When the initial uptake of trimethylaluminium after the inhibitor bis(dimethylamino)dimethylsilane (100 Pa; a full layer wherever it stays) on clean W(110) vs. amorphous SiO₂ with 4.1 OH/nm² (precursor at 10 Pa) is calculated with transition-state theory on rev-vdW-DF2//r2SCAN+rVV10 (no better than guessing on published processes) (remark: this method missed its lab check on sticking probabilities; first steps on ideal surfaces, not a film's selectivity; one patch of a glass that a learned potential made; the limits are for a further step that takes 1 s or no time; the slab has a lower form; this approach missed its lab check on selectivity; uptake on SiO2 is rough; uptake on W(110) is rough), the lower estimate of log10 of the relative uptake rate, W(110) vs. SiO₂, at T = 150 °C is -1.3, the lower estimate of log10 of the relative uptake rate, W(110) vs. SiO₂, at T = 250 °C is -1.1, the upper limit of log10(R_W(110)/R_SiO₂) for uptake at 150 °C is 8.4 and the upper limit of log10(R_W(110)/R_SiO₂) for uptake at 250 °C is 7.2.